First-principles data

[r2SCAN meta-GGA] amorphous 5:1:6 indium-gallium-zinc oxide, Zn atom (bonded to 3 O and 1 H; to 4 O without the defect; 1.92 Å from the defect) at an O vacancy holding two H (charge 0; as two H on metals; the missing O was bonded to 4 Zn; nearest metals Zn at 1.9 Å, Zn at 1.9 Å, Zn at 1.9 Å, Zn at 2.2 Å and Ga at 3.5 Å) (remark: such values missed their lab check; a learned potential made the glass): quadrupole coupling C_Q of ⁶⁷Zn = 27.8 MHz, field-gradient asymmetry η = 0.45
[RPBE] diffusion of Si along the fcc Rh Σ5 (210)[001] symmetric tilt GB (remark: the same calculation in r2SCAN missed its lab check): migration barrier of the pair of substitutional Si and a vacancy on Rh sites (along [001]) = 1.07 eV, migration barrier of the pair of substitutional Si and a vacancy on Rh sites (along [1-20]) = 1.53 eV, migration barrier of the Si interstitial or interstitialcy (along [001]) = 1.33 eV, migration barrier of the Si interstitial or interstitialcy (along [1-20]) = 2.01 eV
[r2SCAN on r2SCAN+rVV10 geometries] p(2×2)-O/Ir(111) (0.25 ML, fcc hollow), surface Ir atom (bonded to 9 Ir, and to Cl of the adsorbate; 1.2 Å below the adsorbate-free surface's top heavy atom; one of 2 alike) beside intact adsorbed InCl3, coverage 0.98 per nm² (remark: partly dissociated, with a bond stretched by over 18%): Bader charge of Ir (ground state) = 0.12 e, Bader charge of Ir (with the core hole, counting its charge) = -0.06 e
[r2SCAN+rVV10] clean Si(001)-2×1, band of the Si-H stretch of SiH bonded to three Si (one mode per cell) at the reacting site after the step SnH4(g) → SnH3* + H* (at neighbouring atoms of two dimers in one row (bare Si and bare Ge)), 2.4 nm² cell (remark: the product may have lower forms): mean length of the stretching bonds = 1.490 Å, Cartesian force constant between the bond's two atoms (along the bond) = 16.3 eV/Å²
[DFT (PBEsol)] antipolar orthorhombic (Pbca) HfO2 co-doped with 9.38 cat.% Y and 9.38 cat.% P, stress-free, one quasi-random Hf26Y3P3O64 cell (remark: not checked against measurements): computed band gap (counting any defect levels) = 3.81 eV
[PBEsol on r2SCAN+rVV10 geometries] perovskite-phase BaTiO3 with Na occupying 1 of the Ba sites and Nb occupying 1 of the Ti sites in 8 formula units, one quasi-random cell, stress-free, space group R3m, pseudocubic axes a ≤ b ≤ c (remark: not checked against measurements): mean Born effective charge of Ba along a = 2.77 e, mean Born effective charge of Ba along b = 2.77 e, mean Born effective charge of Ba along c = 2.77 e, mean Born effective charge of Na along a = 1.21 e, mean Born effective charge of Na along b = 1.21 e, mean Born effective charge of Na along c = 1.21 e
[r2SCAN on HSE06 geometries] wurtzite AlN, Hf_Al-N_i, charge +1, spin 1/2, about C1 symmetry, nucleus: Al with 4 N at 1.85 to 1.87 Å, 2.75 Å from the atom with the most spin: quadrupole coupling eQVzz/h of ²⁷Al = 7.88 MHz, net spin on the atom (in its Voronoi cell) = 0.026 electrons
[r2SCAN+rVV10//rev-vdW-DF2] the reaction TaF5* → TaF4* + F* on Si-terminated TaSi2(10-12) precovered with 15.7 Si per nm², 1.53 nm² cell (remark: this method puts whole depositions too far uphill; the surface itself rearranges; the layer rearranges into a lower form than its reference; an adsorbed state may be short-lived; the layer has a lower arrangement that the search missed; the layer is metastable): reaction energy (each species adsorbed separately) = 0.04 eV
[PBEsol ΔSCF on r2SCAN+rVV10 geometries] clean (110) surface of molybdenum, C atom (in C10H24N3W; bonded to 3 H and C; one of 6 alike) of reacted W(NtBu)2(NMe2)2 (split into C10H24N3W (on Mo) and C2H6N (on Mo)), coverage 0.65 per nm² (remark: its lab check passed, but had no case like this; other products may be lower; the hole is probably overscreened in this small cell; a charge-transfer final state, so the main line may lie higher): core-level C 1s binding energy (from the Fermi level, calibrated to one measured line) = 285.36 eV
[ωB97M-V//r2SCAN+rVV10] otherwise bare AlAs(110), reaction AsH2C(CH3)3(g) + Cl* → AsHC(CH3)3* + HCl(g) (exchange with a surface group; the molecule's H atom bonds to the surface group's Cl atom, and the rest of the molecule stays on the surface) at a surface Al atom, a neighbouring As bears H, 1.36 nm² cell (remark: not checked against measurements): adsorption energy before reaction (negative if bound) = -1.26 eV, reaction energy (from the separated reactants to the separated products) = 1.30 eV
[RPBE on r2SCAN geometries] an extra B atom in amorphous Ti35Al15N50, relaxed from the largest voids, mean over sites (remark: not checked against measurements; a learned potential made the glass; the glass settled further at some sites): solution energy (against bulk B) = 0.63 eV
[r2SCAN+rVV10] O/GaAs(110) with 17.7 O atoms nm⁻² adsorbed on the originally clean surface, removal of one surface atom as GaO(g), 1.35 nm² cell (remark: not checked against measurements; a rebuilt layer, which a real surface needn't reach; an upper bound): removal energy (at the easiest site found, with any ligands taken from the surface) = 6.46 eV
[ωB97M-V//ωB97X-D3(BJ)] gas-phase dissociation ScCp2(SiH3)⁺ (rearranged) → ScCp2 + SiH3⁺ (remark: not checked against measurements): dissociation energy at 0 K = 3.39 eV
[r2SCAN meta-GGA] ZrB2 (P6/mmm), point defect Rh_B (remark: not checked against measurements; may not be converged with the cell's size): solution energy (against bulk Rh and bulk B) = 4.07 eV
[HSE06-D3(BJ)//r2SCAN+rVV10] a-Si3N4 with 4.3 NH2/nm² and 4.3 NH/nm², etch step (*N)2Si(OH)2 + H2O(g) + H2O(g) → (*N)Si(OH)3 + *NH + H2O(g) (H2O breaking the Si-N back bond, with a second H2O as the proton's relay; once the site has reacted with 1 H2O), at the Si that starts bonded to O at 1.63, O at 1.66, N at 1.75 and N at 1.79 Å, whose 1.75 Å bond breaks, 1.16 nm² cell (remark: r2SCAN+rVV10 missed its lab check on barriers; its edge-sharing tetrahedra may be unusually reactive; one patch of a glass that a learned potential made; one site of one small amorphous model; the surface is metastable, as it has a lower form): activation barrier (from the adsorbed state) = 2.06 eV, transition-state energy (relative to the separated reactants) = 0.82 eV, reverse barrier (from the adsorbed products) = 0.71 eV
[DD-PBE0 on HSE06 geometries] c-In2O3, Zn_In-Zn_In, charge -1, spin 1/2, on the In site with 6 O at a mean 2.18 Å and the In site with 6 O at a mean 2.19 Å, about C1 symmetry, nucleus: In with 6 O at 2.13 to 2.25 Å, 2.25 Å from the atom with the most spin (remark: this charge is never the stable one; the isotropic part lacks core polarization): isotropic ¹¹⁵In hyperfine coupling a = -90.2 MHz, axial ¹¹⁵In hyperfine coupling b (A∥ = a + 2b) = -0.82 MHz
[optB88-vdW//rev-vdW-DF2] the reaction SiCl4* → SiCl3* + Cl* on Si-terminated NbSi2(10-12) precovered with 5.2 I per nm², 1.53 nm² cell (remark: the same calculation in rev-vdW-DF2 missed its lab check on clean surfaces' barriers; the surface itself rearranges): activation barrier from the adsorbed reactant = 1.26 eV, energy of the transition state relative to the gas-phase reactant = 0.65 eV, energy of the transition state less that on the clean surface, both relative to the gas = 0.67 eV
[DLPNO-CCSD(T)/CBS//B3LYP-D4 plus ωB97M-V/SMD solvation] OH⁻ etching of the Si–As bond of SiF3–AsH2 in water, a cluster representation of arsenic-doped silicon, 3 further explicit waters, etchant at 1 mol/L, associative path (remark: this method missed its lab check; in ωB97M-V/SMD it lies below a neighboring minimum, so is no barrier from that side): Gibbs energy of the third transition state relative to the separated reactants (H transfer, 25 °C) = -30.2 kJ/mol, Gibbs energy of the fourth transition state relative to the separated reactants (H transfer, 25 °C) = -20.7 kJ/mol
[r2SCAN meta-GGA] SrO (Fm-3m), mode I cleavage on (110), cut between atomic planes 1.82 Å apart, with Sr and O outermost on both sides: density of broken bonds = 21.3 per nm², longitudinal elastic stiffness along the plane's normal = 171 GPa
[HSE06 hybrid DFT] baddeleyite (ZrO2), vanadium atom occupying a Zr lattice site, charge 0, spin 1/2, about C1 symmetry, nucleus: O with 1 V at 1.90 Å and 2 Zr at 2.09 to 2.10 Å, 1.9 Å from the atom with the most spin: isotropic ¹⁷O hyperfine coupling a = 3.72 MHz, axial ¹⁷O hyperfine coupling b (A∥ = a + 2b) = -4.37 MHz, quadrupole coupling eQVzz/h of ¹⁷O = -2.17 MHz, field-gradient asymmetry η = 0.49, net spin on the atom (in its Voronoi cell) = 0.001 electrons, net s spin on the atom (in its PAW sphere) = -0.001 electrons
[r2SCAN+rVV10] α-cristobalite SiO2(101) with a single-silanol density of 4.9 nm⁻², band of the Si-O stretch of OH bonded to Si (mixed with the bend of OH bonded to Si; motion of the slab's own bonds; 10 modes per cell) at the reacting site before the step O-H* + HfCp2Cl2 → O-Hf(C5H5)2Cl* + HCl, 1.6 nm² cell (remark: not checked against measurements): infrared intensity (per cell, field normal to the surface) = 840 km/mol
[TASK] O interstitial near the amorphous HfO2/amorphous InGaZn4O7 interface, 0.1 Å into the amorphous InGaZn4O7 from interface 2, bonded to 2 O at charge +2, bonded to 1 Ga + 1 Hf + 1 Zn at charge -2 (remark: one site in one model; not converged with the cell's size; the same calculation in HSE06 missed its lab check): effective correlation energy U (charge -1) = -0.86 eV
[LC-ωPBE-D3(BJ)/SMD//B3LYP-D4] aqueous Hf(OH)3-OHf(OH)3 + H3PO4 reaction (Hf–O cleavage, HfO2 cluster model), 4 further explicit waters, etchant at 1 mol/L, a path on which the metal first binds the new group (remark: this method missed its lab check; in ωB97M-V/SMD it lies below a neighboring minimum, so is no barrier from that side; includes the metal's uptake of water; the metal may hold too few waters; forms with a further bridge, which can be much lower, were left out): Gibbs energy of the second transition state relative to the separated reactants (H transfer, 25 °C) = -135.0 kJ/mol
[G0W0@ωB97X-D3(BJ)//ωB97X-D3(BJ)] gaseous Rh(hfac), name: (hexafluoroacetylacetonato)rhodium (remark: not checked against measurements; a ground state's spin is unsure): binding energy of occupied level 19 (counted from the highest, with levels of like energy grouped) = 16.1 eV, binding energy of occupied level 20 (counted from the highest, with levels of like energy grouped) = 16.9 eV, binding energy of occupied level 21 (counted from the highest, with levels of like energy grouped) = 17.1 eV, binding energy of occupied level 22 (counted from the highest, with levels of like energy grouped) = 18.1 eV, binding energy of occupied level 23 (counted from the highest, with levels of like energy grouped) = 18.4 eV, binding energy of occupied level 24 (counted from the highest, with levels of like energy grouped) = 20.3 eV